Simulation summary

Task: estimate the PET-OMAD-S (machine-learned potential) result for CaAl$_{2}$Te$_{4}$ (I422) ((110) biaxial strain, ε = +2%).
Answer: ΔE vs. the undeformed cell 5.103 meV per atom and mean biaxial stress (tension positive) 1.284 GPa

Task: estimate the PET-OMat-S (machine-learned potential) result for Sc$_{8}$In$_{2}$AlGa (Imm2) (under biaxial strain of +4.5% in the (100) plane, other dimensions fixed).
Answer: ΔE vs. the undeformed cell 38.14 meV per atom and mean biaxial stress (tension positive) 5.492 GPa